DFT results

Calculations on neutral In_Ga in In6Ga (No. 12) (28-atom supercell) with PBEsol yield a mean radial displacement of the defect's first coordination shell (positive outward) of 0.050 Å and a maximum host-atom displacement Δr_max of 0.089 Å. Calculations on the (010) surface of MgCN2 (Pnma) (6.5 Å film) with PBEsol yield an ionization energy of 5.80 eV. Calculations on a (10-10)-oriented surface of ScNiSn (No. 189) (film thickness 12.3 Å) with BEEF-vdW (remark: doubtful: it includes the strain energy of another functional's geometry) yield a specific surface energy of 1.42 J m⁻². Calculations on CaLaNi4Ge2 (No. 187) with r²SCAN yield a cell volume per atom of 17.7 Å³ per atom. With r²SCAN, we obtain for neutral V_Al (site 3 of 3) in Ga3Al3P4As2 (No. 6) (24-atom supercell) (remark: doubtful: the moment doesn't fit the electron count, so bands are partly filled on this k-mesh) a net spin magnetic moment per cell of 0.778 Bohr magnetons and a maximum site-projected spin moment of 0.387 Bohr magnetons. Calculations on Co4NiAl3 (No. 65) with PBEsol yield a cell volume per atom of 11.0 Å³ per atom. Calculations on SrCaPd2O6 (No. 38) with MS2 yield a hole conductivity effective mass (directional harmonic mean) of 2.284 mₑ. With PBEsol, we obtain for Na5Cl4Br (No. 12) an electron effective mass m* of 0.37 mₑ. Calculations on Cs2PtF4Cl2 (No. 139) with PBEsol yield a stiffness matrix element C13 of 6.20 GPa, a stiffness matrix element C33 of 15.36 GPa, a stiffness matrix element C44 of 4.42 GPa, a ν_H of 0.279, a polycrystalline P-wave velocity of 2.150 km/s and a S-wave velocity of the polycrystalline material of 1.190 km/s. Calculations on neutral V_Ga in CsGaBr4 (No. 62) (vs. pure elements, 24 atoms/cell) with optB88-vdW (remark: doubtful: it includes the strain energy of another functional's geometry) yield an E_form of 4.90 eV. With PBEsol+SOC, we obtain for Bi_Si (site 1 of 3) in VNi2Si3 (No. 115) (16.7% Bi doping) a net spin magnetic moment per cell of 1.528 Bohr magnetons, a maximum site-projected spin moment of 0.655 Bohr magnetons and a largest magnitude of the atomic orbital moment μ_L of 0.003 Bohr magnetons. Calculations on a (100)-oriented surface of Ta4W (No. 87) (film thickness 10.9 Å) with r²SCAN yield a DOS within ~0.2 eV of E_F of 0.968 states/eV per atom. With HSE12s, we obtain for a (110)-oriented surface of FeCo3Ga2 (No. 123) (film thickness 6.0 Å) (remark: doubtful: the cells may be in different spin or electronic states, so their differences needn't come from the stated change) a magnetization M of 1.43 μB/atom. Calculations on neutral Pt_Mg in Mg2PtPd3 (No. 65) (36-atom supercell) with r²SCAN yield a DOS within ~0.4 eV of E_F of 0.523 states/eV per atom. Calculations on the (100) surface of CaRhGa3 (I4mm) (10.5 Å film) with r2SCAN+rVV10 yield a DOS within ~0.2 eV of E_F of 0.478 states/eV per atom. With BLYP, we obtain for Sb_Cr in α-TiCr2 (sublattice concentration 1/16) a DOS within ~0.4 eV of E_F of 0.887 states/eV per atom. Calculations on Sb_Te (next to 1 Hg and 3 Zn) in HgZn3SeTe3 (No. 156) (sublattice concentration 1/12) with N12 yield a substitution energy of 1.15 eV. With r²SCAN, we obtain for Si_As (site 2 of 3) in Ga6As5Sb (No. 25) (sublattice concentration 1/20) an a-axis lattice constant of 4.046 Å, a cell length b of 12.20 Å, a unit cell dimension c of 5.742 Å, a ⟨d⟩ from the doped site to its 4 NNs of 2.381 Å and a per-atom volume change ΔV/V_0 of -0.227 %. Calculations on CaNi2Cu4 (No. 139) with MACE-MPA-0 (machine-learned potential) yield a frequency of the lowest Γ-point optical mode (negative values denote imaginary frequencies) of 102.9 cm-1. Calculations on NiAgCu4 (No. 164) with HSE06 yield a DOS within ~0.2 eV of E_F of 0.226 states/eV per atom, a spin polarization P close to the Fermi level of -0.16 % and a maximum site-projected spin moment of 1.096 Bohr magnetons. Calculations on a (11-20)-oriented surface of CaZnOS (No. 186) (film thickness 9.3 Å) with HSE06 yield an average nearest-neighbor distance of 2.061 Å, a slab thickness between the outermost nuclei of 7.807 Å and a minimum interatomic distance of 1.827 Å. With optB88-vdW, we obtain for Nb_Ta in TaS2 (No. 166) (sublattice concentration 1/8) (remark: doubtful: it includes the strain energy of another functional's geometry) a substitution energy of 0.08 eV. With PBEsol+DMFT, we obtain for Co substituting for Zn in chalcopyrite ZnSnP2 (I-42d) (12.5% Co) a max. long-lived d moment (PM state) of 2.585 Bohr magnetons and a largest instantaneous d-shell magnetic moment of 2.698 Bohr magnetons. With PBEsol, we obtain for a (100)-oriented surface of LiBaBi (No. 129) (film thickness 7.5 Å) an average nearest-neighbor distance of 2.967 Å, a slab thickness between the outermost nuclei of 7.034 Å and a minimum interatomic distance of 2.695 Å.